First-principles data

## orthorhombic TiNi5 (space group Cmmm)
HSE06 results
density of states within about 0.4 eV of the Fermi energy: 0.582 states/eV per atom

## tetragonal Ta4CuGa (space group I422)
v2-sregTM results
density of states within about 0.4 eV of the Fermi energy: 0.703 states/eV per atom

## Ba4Pt2AuZn (space group P-6m2)
EV93 results
density of states within about 0.4 eV of the Fermi energy: 0.751 states/eV per atom

## tetragonal Nb5RuSi2 (space group P-4m2)
r2SCAN+D3(BJ)-ATM results
density of states within about 0.4 eV of the Fermi energy: 0.486 states/eV per atom

## ZrTiSe2S2 (space group Cm), 1 + 1 superlattice
AM05 results
density of states within about 0.4 eV of the Fermi energy: 0.217 states/eV per atom

## tetragonal HfTiInAl (space group P4mm)
LDA results
density of states within about 0.4 eV of the Fermi energy: 0.786 states/eV per atom

## tetragonal TaVPd (space group P4mm), superlattice with 1/1 periodicity
revTPSS results
density of states within about 0.4 eV of the Fermi energy: 0.922 states/eV per atom

## rhombohedral CsKRuI6 (space group R-3m), superlattice with 2/2 periodicity
PBEsol results
density of states within about 0.4 eV of the Fermi energy: 0.832 states/eV per atom
spin polarization near the Fermi level: -39.60 %
highest spin magnetic moment among all atomic sites: 1.212 μ_B

## orthorhombic Hf2ZrTaW4Si4 (space group Amm2), superlattice with 1/1 periodicity
r2SCAN results
density of states within about 0.4 eV of the Fermi energy: 0.618 states/eV per atom

## Nd2CdHg (space group P4/mmm), 1 + 1 superlattice
HSE06 results
remark: doubtful: the cells may be in different spin or electronic states, so their differences needn't come from the stated change
density of states within about 0.4 eV of the Fermi energy: 0.665 states/eV per atom
spin polarization near the Fermi level: 17.66 %
highest spin magnetic moment among all atomic sites: 3.341 μ_B

## rock-salt InSe (space group Fm-3m)
MS-B86bl results
density of states within about 0.4 eV of the Fermi energy: 0.449 states/eV per atom

## monoclinic Sc6HfZr (space group Pm), superlattice with 1/1 periodicity
r2SCAN results
remark: doubtful: the average over energy may be far from the value at the Fermi level itself, and can even change the other way
density of states within about 0.4 eV of the Fermi energy: 1.430 states/eV per atom

## TaNbRu2Co2Al2 (space group P-4m2), 1 + 1 superlattice
PBEsol results
density of states within about 0.4 eV of the Fermi energy: 0.621 states/eV per atom
spin polarization near the Fermi level: 39.78 %
highest spin magnetic moment among all atomic sites: 0.801 μ_B

## trigonal VW2Si3C6 (space group P3m1)
LDA results
density of states within about 0.4 eV of the Fermi energy: 0.420 states/eV per atom

## SrIrRhB2 (space group F222), 1 + 1 superlattice
r2SCAN results
density of states within about 0.4 eV of the Fermi energy: 0.196 states/eV per atom

## B2 PdCu (space group Pm-3m)
SG4 results
density of states within about 0.4 eV of the Fermi energy: 1.178 states/eV per atom

## tetragonal RuSn2 (space group I4/mcm)
PBEsol results
density of states within about 0.4 eV of the Fermi energy: 0.680 states/eV per atom

## tetragonal Ti2TaNbBi2 (space group P4mm), superlattice with 1/1 periodicity
MS-PBEl results
remark: doubtful: the average over energy may be far from the value at the Fermi level itself, and can even change the other way
density of states within about 0.4 eV of the Fermi energy: 0.683 states/eV per atom

## trigonal Mo3MnInSnC2 (space group P3m1), superlattice with 2/2 periodicity
PBEsol results
remark: doubtful
density of states within about 0.4 eV of the Fermi energy: 0.654 states/eV per atom

## MgAgHf2Zr2Pd2 (space group P4mm), 3 + 3 superlattice
r2SCAN results
density of states within about 0.4 eV of the Fermi energy: 0.511 states/eV per atom

## tetragonal Ru2Co2Cu2AlGa (space group P4mm), superlattice with 2/2 periodicity
PBEsol results
density of states within about 0.4 eV of the Fermi energy: 1.098 states/eV per atom
spin polarization near the Fermi level: -33.64 %
highest spin magnetic moment among all atomic sites: 1.077 μ_B

## monoclinic Ni4CuAgPb2 (space group P2_1/m), superlattice with 2/2 periodicity
LDA results
density of states within about 0.4 eV of the Fermi energy: 0.640 states/eV per atom

## tetragonal TaNbZn4Tl2 (space group P4/mmm), superlattice with 1/1 periodicity
revTPSS results
density of states within about 0.4 eV of the Fermi energy: 0.311 states/eV per atom

## tetragonal MnFePt2Ni4 (space group P-4m2), superlattice with 1/1 periodicity
r2SCAN results
density of states within about 0.4 eV of the Fermi energy: 0.781 states/eV per atom
spin polarization near the Fermi level: -58.08 %
highest spin magnetic moment among all atomic sites: 3.778 μ_B

## tetragonal Y2CuInC (space group P4/mmm)
PBEsol results
density of states within about 0.4 eV of the Fermi energy: 0.703 states/eV per atom

## orthorhombic Ni2BC (space group Amm2), superlattice with 1/1 periodicity
LDA (VWN) results
density of states within about 0.4 eV of the Fermi energy: 0.496 states/eV per atom

## C15 TiCo2 (space group Fd-3m)
LDA results
density of states within about 0.4 eV of the Fermi energy: 1.345 states/eV per atom

## Nb5RuGe2 (space group P-4m2)
HSE06 results
density of states within about 0.4 eV of the Fermi energy: 0.369 states/eV per atom

## L12 TmAl3
HSE06 results
density of states within about 0.4 eV of the Fermi energy: 0.565 states/eV per atom
spin polarization near the Fermi level: -55.23 %
highest spin magnetic moment among all atomic sites: 1.130 μ_B

## monoclinic Hf2Fe7 (space group C2/m)
r2SCAN results
density of states within about 0.4 eV of the Fermi energy: 0.577 states/eV per atom
spin polarization near the Fermi level: -19.70 %
highest spin magnetic moment among all atomic sites: 2.526 μ_B

## CuAuS2F2 (space group P2/c), 2 + 2 superlattice
LDA results
density of states within about 0.4 eV of the Fermi energy: 0.360 states/eV per atom

## orthorhombic PdAgAuSe (space group Amm2), superlattice with 1/1 periodicity
r2SCAN results
density of states within about 0.4 eV of the Fermi energy: 0.270 states/eV per atom